formula & space group & theory & remark & result & experiment \\
\hline
lanthanum oxyfluoride (100) (P4/nmm) on zirconia(110) (Pca2$_{1}$) & - & r2SCAN+rVV10 & - & work of separation 1.63 J/m²; shortest distance across 2.06 Å; interface dipole -1.33 eV & - \\
aluminum(100) (Fm-3m) on a copper indium oxide (01-12) (R-3m) substrate & - & r2SCAN+rVV10 with HSE06 band edges & this method failed a lab check: a barrier's change between two metals on one substrate & electron barrier 0.0791 eV; hole barrier 1.61 eV & - \\
In0.125Ga0.875As/In0.3125Al0.125Ga0.5625As0.875P0.125 on GaAs(001) & - & HSE06 + SOC & - & electron barrier from the first layer into the second 0.0788 eV; hole barrier from the first layer into the second 0.0591 eV; calculated first layer's gap 1.09 eV; calculated second layer's gap 1.23 eV & - \\
gadolinium aluminate (001) (Pnma)/lanthanum aluminate (11-20) (R-3c) junction & - & r2SCAN+rVV10 with HSE06 band edges & 4f levels left out & valence offset (film less substrate) 0.0657 eV; conduction offset (film less substrate) 1.66 eV & - \\
La$_{2}$Th$_{2}$O$_{7}$ & R-3m & DFT (r2SCAN) & - & calculated band gap 4.46 eV & - \\
Zn8TeSe2S5 & P-4 & DFT (r2SCAN) & - & density 4.71 g/cm³; cohesive energy 2.99 eV/atom & - \\
calcium sulfide (100) (Fm-3m) on barium oxide (100) (Fm-3m), fit 2 & - & r2SCAN+rVV10 & - & work of separation 0.426 J/m²; shortest distance across 2.24 Å; interface dipole 1.20 eV & - \\
BiBrTe/antimonene vdW heterojunction & - & r2SCAN+rVV10 with HSE06 band edges & this method failed a lab check: barrier for holes & hole barrier from the lower sheet into the upper 1.02 eV & - \\
Cmcm SrSn(111) on R-3 BaSnF6(11-20), fit 3 & - & r2SCAN+rVV10 & this method failed a lab check: work of separation & work of separation 0.953 J/m² & - \\
LaCu$_{2}$(10-11) (P6/mmm) on iron monosilicide (100) (P2$_{1}$3) & - & r2SCAN+rVV10 & - & shortest distance across 2.25 Å; interface dipole -1.52 eV & - \\
P63/mmc Re(0001) on R-3m PtCoO2(0001) & - & r2SCAN+rVV10 & - & work of separation 7.64 J/m²; shortest distance across 2.70 Å; contact potential -0.338 eV & - \\
tungstia & Fd-3m & DFT (r2SCAN) & - & density 5.73 g/cm³; energy above competing phases 50 meV/atom; cohesive energy 6.39 eV/atom & WO3 (P21/c): density = 7.16 g/cm³ (specific gravity), cohesive energy = 2439.8 kJ/mol (enthalpy of atomisation at 298.15 K) \\